Computed values

| Compound | Space group | Theory | Calculated band-gap energy [eV] |
|---|---|---|---|
| HgCd2SSe2 | P3m1 | LDA (VWN) | 0.00 |